Calculated properties

[HSE06] 4H-SiC (space group P63mc), S on C's site next to Ti on Si's site, 4H polytype, charge +1, spin 1/2, on the quasi-cubic site of C and the quasi-cubic site of Si, about Cs symmetry, nucleus: S with 3 Si at 2.17 to 2.19 Å and 1 Ti at 2.39 Å, part of the defect, 2.39 Å from the atom with the most spin (remark: not fully relaxed): quadrupole coupling eQVzz/h of ³³S = 8.39 MHz, field-gradient asymmetry η = 0.09, net spin on the atom (in its Voronoi cell) = 0.028 electrons, net s spin on the atom (in its PAW sphere) = -0.002 electrons, net p spin on the atom (in its PAW sphere) = -0.009 electrons, net d spin on the atom (in its PAW sphere) = 0.011 electrons
[HSE06] zinc-blende GaAs (space group F-43m), O on As's site next to S on As's site, charge +1, spin 1/2, about Cs symmetry, nucleus: S with 4 Ga at 2.44 to 2.50 Å, part of the defect, 2.5 Å from the atom with the most spin (remark: this charge is never the stable one): quadrupole coupling eQVzz/h of ³³S = 2.74 MHz, field-gradient asymmetry η = 0.43, net spin on the atom (in its Voronoi cell) = 0.062 electrons, net s spin on the atom (in its PAW sphere) = 0.005 electrons, net p spin on the atom (in its PAW sphere) = 0.029 electrons, net d spin on the atom (in its PAW sphere) = 0.003 electrons
[DD-PBE0 on HSE06 geometries] monoclinic ZrO2, S_{O}, charge +3, spin 1/2, on the O site with 3 Zr at a mean 2.09 Å, about C1 symmetry, nucleus: S with 1 O at 1.64 Å and 4 Zr at 2.52 to 3.09 Å, part of the defect and with the most spin (remark: this charge is never the stable one; the sign means little, as η is near 1): quadrupole coupling eQVzz/h of ³³S = 44.7 MHz
[r²SCAN on HSE06 geometries] monoclinic HfO2, S_{O}–Y_{Hf}, charge 0, spin 1/2, on the O site with 3 Hf at a mean 2.08 Å, about C1 symmetry, nucleus: S with 2 O at 2.35 to 2.56 Å, 3 Hf at 2.44 to 2.76 Å and 1 Y at 2.90 Å, part of the defect and with the most spin (remark: this charge is never the stable one): quadrupole coupling eQVzz/h of ³³S = -29.2 MHz, net spin on the atom (in its Voronoi cell) = 0.541 electrons
[DD-PBE0 on HSE06 geometries] AlN, B_{Al}–S_{N}, charge 0, spin 1/2, about Cs symmetry, nucleus: S with 3 Al at 2.18 to 2.21 Å, part of the defect, 2.52 Å from the atom with the most spin (remark: this charge is never the stable one): quadrupole coupling eQVzz/h of ³³S = 6.56 MHz, net spin on the atom (in its Voronoi cell) = 0.015 electrons
[HSE06] zinc-blende InP (space group F-43m), S on P's site next to a vacancy of P, charge +1, spin 1/2, about C1 symmetry, nucleus: S with 3 In at 2.58 to 2.61 Å, part of the defect, 6.27 Å from the atom with the most spin (remark: this charge is never the stable one): quadrupole coupling eQVzz/h of ³³S = 8.26 MHz, field-gradient asymmetry η = 0.10, net spin on the atom (in its Voronoi cell) = 0.020 electrons, net s spin on the atom (in its PAW sphere) = 0.005 electrons, net p spin on the atom (in its PAW sphere) = 0.006 electrons
[PBEsol on HSE06 geometries] ZnO, S_{O}–V_{O}, charge +1, spin 1/2, about Cs symmetry, nucleus: S with 4 Zn at 2.24 to 2.30 Å, part of the defect, 2.24 Å from the atom with the most spin (remark: this charge is never the stable one): quadrupole coupling eQVzz/h of ³³S = -5.99 MHz, net spin on the atom (in its Voronoi cell) = 0.045 electrons
[DD-PBE0 on HSE06 geometries] quartz (SiO2) (space group P3_221), Ga_{Si}–S_{O}, charge +2, spin 1/2, about C1 symmetry, nucleus: S with 1 O at 1.58 Å and 1 Si at 2.35 Å, part of the defect and with the most spin (remark: the sign means little, as η is near 1): quadrupole coupling eQVzz/h of ³³S = -35.6 MHz